- antipolar orthorhombic (Pbca) HfO2 with La on 6.25% of the cation sites and Nb on 6.25% of the cation sites, clamped to the polar phase's (001) plane at -2% biaxial strain, in its own lowest orientation, one quasi-random Hf28La2Nb2O64 cell: HSE06 on r²SCAN+rVV10 geometries (remark: not checked against measurements) calculated bandgap energy (counting any defect levels) 4.50 eV
- amorphous 1:1:4 indium-gallium-zinc oxide, Zn atom (bonded to 3 O; to 4 O without the defect; 1.82 Å from the defect) at an O vacancy (charge 0; the missing O was bonded to 4 Zn; nearest metals Zn at 1.6 Å, Zn at 1.7 Å, Zn at 1.8 Å, Zn at 1.8 Å and Ga at 3.5 Å): LAK on r²SCAN geometries (remark: such values missed their lab check; a learned potential made the glass) QCC C_Q for Zn-67 15.0 MHz
- amorphous 1:2:1 indium-gallium-zinc oxide, Ga atom (bonded to 5 O at 1.89 to 2.11 Å), melt-quench model no. 8, without defects: r2SCAN (remark: such values missed their lab check; a learned potential made the glass) ⁷¹Ga NMR quadrupolar coupling parameter C_Q -19.0 MHz, quadrupolar asymmetry parameter η_Q 0.71
- free-standing (100) slab of antipolar orthorhombic (Pbca) Hf0.5Zr0.5O2 with 6 cation layers, indexed with a = 10.0 Å, b = 5.2 Å, c = 5.1 Å, alternating Hf/Zr planes, +3% in-plane biaxial strain, unpassivated: r²SCAN+rVV10 (remark: not checked against measurements; it may have no barrier to the lower form; only metastable) longitudinal surface stress along the 5.21 Å edge of the surface cell (negative if compressive) -2.83 N/m, in-plane surface stress normal to the 5.21 Å lattice vector (positive = tensile) -0.47 N/m, absolute off-diagonal component of the surface stress tensor, with one axis along the 5.21 Å cell edge 0.00 N/m
- dissociation of adsorbed HfI4 into adsorbed HfI3 and I on the Hf/N-terminated HfN(100) surface: optB88-vdW//rev-vdW-DF2 (remark: the same calculation in rev-vdW-DF2 missed its lab check) activation barrier relative to the adsorbed reactant 0.67 eV, saddle-point energy with respect to the gaseous reactant -4.30 eV
- a Si vacancy near the interface of nitrided SiO2 on Si0.75Ge0.25(110) strained to Si, 8.5 Å into the Si0.75Ge0.25 from interface 1, at a site bonded to 3 Ge + 1 Si: TASK (remark: one site in one model; the same calculation in HSE06 missed its lab check) spacing of the (q/q−1) and (q+1/q) charge transition levels, U_eff = ε(q/q−1) − ε(q+1/q), at q = +1 0.21 eV, spacing of the (q/q−1) and (q+1/q) charge transition levels, U_eff = ε(q/q−1) − ε(q+1/q), at q = 0 0.62 eV, spacing of the (q/q−1) and (q+1/q) charge transition levels, U_eff = ε(q/q−1) − ε(q+1/q), at q = -1 0.36 eV, spacing of the (q/q−1) and (q+1/q) charge transition levels, U_eff = ε(q/q−1) − ε(q+1/q), at q = -2 0.34 eV
- interstitial H near the interface of amorphous Al2O3 on ZnO(11-20), 2.7 Å from interface 1 in a-Al2O3, bonded to 1 O for q = +1 and to 2 Al for q = -1: r2SCAN (remark: one site in one model; not converged with the cell's size; the same calculation in HSE06 missed its lab check) spacing of the (q/q−1) and (q+1/q) charge transition levels, U_eff = ε(q/q−1) − ε(q+1/q), at q = 0 -4.65 eV
- C (Fd-3m), Ga on C's site, charge 0, spin 1/2, about C3v symmetry, nucleus: C with 4 C at 1.49 to 1.56 Å, 1.49 Å from the atom with the most spin, mean of 3 alike: DD-PBE0 on HSE06 geometries A_iso(¹³C) -10.6 MHz, dipolar ¹³C hyperfine coupling constant T (A∥ = a_iso + 2T) 2.93 MHz, atomic spin population (Voronoi partitioning) 0.013 electrons
- gaseous GeH2Et2, name: diethylgermane: G0W0@ωB97X-D3(BJ)//ωB97X-D3(BJ) (remark: not checked against measurements) BE of occupied level 10 (levels counted from the highest, degeneracies grouped) 20.3 eV, BE of occupied level 11 (levels counted from the highest, degeneracies grouped) 20.6 eV, BE of occupied level 12 (levels counted from the highest, degeneracies grouped) 24.1 eV
- α-cristobalite SiO2(101) slab bearing 4.9 single silanols (≡Si-OH) per square nanometer of surface, band of the Si-O stretch of OH bonded to Si (mixed with the bend of OH bonded to Si; motion of the slab's own bonds; the lower in wavenumber of 2 such; one mode per cell) at the reacting site before the step O-MoCl4* + N2H4 → O-MoCl3(NHNH2)* + HCl (earlier: MoCl5 binds at O-H and loses Cl as HCl), cell area 1.6 nm²: rev-vdW-DF2 (remark: not checked against measurements) per-cell infrared absorption intensity for light polarized normal to the surface 11 km/mol
- gas-phase electron-impact dissociative ionization e + SeCl(NiPr2) → Se(NiPr2)⁺ + Cl + 2e: CCSD(T)//ωB97X-D3(BJ) (remark: not checked against measurements) thermochemical onset at 0 K 9.69 eV
- bare Ir(111) substrate, ordered monolayer of the thiol C11H22S (R-SH → RS* + ½ H2, R = undec-10-enyl), 5.24 molecules/nm², 1 per cell: rev-vdW-DF2 n(gauche) for the tail bonds 0 per cell, avg. no. of bonds to substrate 3 per molecule, bond length ⟨r(S_mol–Ir_surf)⟩ 2.54 Å